crystal & symmetry & system & theory & remark & result & experiment \\
\hline
LuRhAu$_{2}$ & P4/mmm & - & BEEF-vdW & - & elastic constant C33 173.8 GPa; elastic constant C44 73.49 GPa; Poisson's ratio (Hill average) 0.322; longitudinal speed of sound in a polycrystal 3.552 km/s; transverse speed of sound in a polycrystal 1.819 km/s; elastic Debye temperature 229.8 K & - \\
Au$_{2}$Al$_{2}$SSe$_{3}$ & C2 & - & LDA & without LO-TO splitting & highest zone-center phonon frequency 411 cm⁻¹ & - \\
CaAuAl & P-62m & - & GGA-PBEsol & - & elastic constant C33 126.3 GPa; elastic constant C44 41.25 GPa; Poisson's ratio (Hill average) 0.294; longitudinal speed of sound in a polycrystal 4.131 km/s; transverse speed of sound in a polycrystal 2.231 km/s; elastic Debye temperature 269.5 K & - \\
AgZn$_{2}$AlS$_{4}$ & I-42m & - & PBEsol+D3(BJ)+U & - & computed band gap 2.01 eV & - \\
Pd$_{2}$CuIn & P4/mmm & - & r²SCAN & - & density of states within about 0.2 eV of the Fermi level 0.235 states/eV per atom; mean Fermi velocity 6.672 10⁵ m/s; shear modulus (Hill average) 58.94 GPa; Young's modulus (Hill average) 156.6 GPa; elastic constant C11 207.4 GPa; elastic constant C12 119.0 GPa & - \\
Cs$_{3}$RbAu$_{2}$P$_{2}$ & Pm & - & r2SCAN+SOC & - & hole mass (harmonic mean over directions) 0.994 m_e & - \\
Mn$_{2}$CoAl & P4mm & - & GGA-PBEsol & doubtful & elastic constant C12 130.7 GPa; elastic constant C13 134.3 GPa; elastic constant C33 305.3 GPa; elastic constant C44 153.4 GPa; largest spin moment on one atom 2.095 μB; Poisson's ratio (Hill average) 0.234 & - \\
Sn5PbAs6 & Cm & - & BEEF-vdW & - & formation energy -0.01 eV per atom & - \\
Mg$_{2}$Hg$_{2}$Se$_{3}$Te & P3m1 & - & r²SCAN & - & formation energy -0.76 eV per atom & - \\
Zr$_{2}$Rh$_{2}$BiSb & P-4m2 & - & GGA-PBEsol & doubtful & static dielectric constant 24.0 & - \\
MnP-type WP & Pnma & - & optB88-vdW & - & computed band gap 0.00 eV & band gap 0 eV (B31, a metal, no gap) \\
CaCuF$_{6}$ & R-3 & (0001) in-plane biaxial strain of -1.6% & GGA-PBEsol & - & lowest optical phonon at the zone centre (negative if imaginary) 110.0 cm⁻¹ & - \\
MgHg$_{7}$SSe$_{7}$ & P3m1 & lattice parameters set to MgCd$_{7}$SSe$_{7}$ values & HSE & - & computed smallest direct gap 0.163 eV & - \\
ZnHgSi$_{2}$O$_{6}$ & R3 & - & HSE & - & computed smallest direct gap 3.704 eV & - \\
ZrTiNSe & R3m & lattice parameters set to ZrTiCSe values & GGA-PBEsol & - & resistivity at 300 K 34.2 μΩ cm & - \\
Mg$_{3}$RuGa$_{3}$Ge$_{2}$ & P-62m & - & r²SCAN & - & density of states within about 0.2 eV of the Fermi level 0.251 states/eV per atom & - \\
Cs$_{2}$ZnF$_{5}$ & P4/mmm & (001) in-plane biaxial strain of -1% & LDA & without LO-TO splitting & highest zone-center phonon frequency 467 cm⁻¹ & - \\
LiAgTa2O6 & R3 & - & HSE & - & mean electron effective mass 0.91 electron masses & - \\
CdInNO & Pmc2$_{1}$ & lattice parameters set to ZnInNO values & SevenNet-l3i5 (machine-learned potential) & without LO-TO splitting & highest zone-center phonon frequency 632 cm⁻¹ & - \\
RbAuTeSe2 & C2/c & - & PBEsol+D3(BJ) & doubtful: the gap is so narrow that the bands may be inverted & hole mass (harmonic mean over directions) 0.462 m_e & - \\
BaAu3Si & I4mm & - & GGA-PBEsol & - & resistivity times mean free path, ρλ (along c) 18.57 10⁻¹⁶ Ω m² & - \\
HfO$_{2}$ & C2/m & lattice parameters set to TiO$_{2}$ values & r²SCAN & - & mean distance to the nearest neighbour 1.899 Å; mean distance from the Hf site to its first shell of neighbours 1.973 Å & - \\
Ca4SbTe2Cl & I4/mmm & - & r2SCAN+D4 & - & formation energy -1.84 eV per atom & - \\
Lu$_{2}$ZrO$_{5}$ & C2/c & - & SevenNet-l3i5 (machine-learned potential) & - & lowest optical phonon at the zone centre (negative if imaginary) 87.46 cm⁻¹ & - \\
AlBP2 & P3m1 & - & GGA-PBEsol & without LO-TO splitting & highest zone-center phonon frequency 695 cm⁻¹ & - \\
In2AlGaN3Sb & Cm & - & GGA-PBEsol & - & lowest optical phonon at the zone centre (negative if imaginary) 58.10 cm⁻¹ & - \\
Ba$_{2}$CuAgCd$_{2}$S$_{5}$ & Cm & (001) in-plane biaxial strain of +1.5% & GGA-PBEsol & - & lowest optical phonon at the zone centre (negative if imaginary) 39.34 cm⁻¹ & - \\
TaNbC$_{2}$ & R3m & - & HSE12 & - & density of states within about 0.2 eV of the Fermi level 0.039 states/eV per atom & - \\
Mo$_{2}$P$_{3}$ & P-6m2 & +2.25% biaxial (0001) strain at constant perpendicular cell length & HISS & - & density of states within about 0.2 eV of the Fermi level 0.133 states/eV per atom; energy relative to the unstrained cell 18.64 meV/atom; mean in-plane stress, positive in tension 8.429 GPa & - \\
Ti$_{2}$RuSi$_{2}$ & C2/m & - & r²SCAN & - & highest zone-centre vibration of the computed cell 507.7 cm⁻¹ & - \\
TaAgCo$_{2}$ & P4/mmm & - & LDA & doubtful & mean Fermi velocity 2.214 10⁵ m/s & - \\
Ga$_{2}$Al$_{3}$N$_{5}$ & Imm2 & at a pressure of 15 GPa & GGA-PBEsol & - & lowest optical phonon at the zone centre (negative if imaginary) 129.2 cm⁻¹; mean lattice thermal conductivity at 300 K 129.6 W/(m K); mean lattice thermal conductivity at 300 K with a single isotope of each element 138.7 W/(m K) & - \\